crystal; space group; case; theory; remark; CBM effective mass [mₑ]; experiment
KCuTiN2; P-4m2; +1% (001) biaxial strain, out-of-plane dimension fixed; GGA-PBEsol; -; 0.45; -
AlTaO4 (aluminium tantalate); C2/m; -; GGA-PBEsol; doubtful; 1.20; -
AlB5P6; P-62m; -; PBE+D3(BJ); doubtful; 0.28; -
ilmenite-type zinc metatitanate; R-3; -; GGA-PBEsol; doubtful; 3.26; -
Sc4YN5; R-3m; -; SCAN; -; 0.23; -
Sc2LuAlO6; R3; -; RPBE; doubtful; 2.97; -
WMo3S8; Imm2; -1% (010) biaxial strain; vdW-DF-C09; doubtful; 0.53; -
cubic barium titanium oxide; -; +2.4% (001) biaxial strain, out-of-plane dimension fixed; SCAN; -; 0.68; unstrained BaTiO3 (phase not stated): electron mass = 10 m_e (smallest effective mass, slightly oxygen-deficient)
MgCdZn2O4; P3m1; -; GGA-PBEsol; -; 0.14; -
WMoSe2Te2; Imm2; +3% [001] uniaxial strain; GGA-PBE; -; 0.57; -
Tl3AsSe2S; Cm; +1.6% uniaxial strain along [001], other dimensions held; GGA-PBEsol; -; 0.33; -
HfZrGe2O8; I-4m2; -; RPBE+U; -; 0.49; -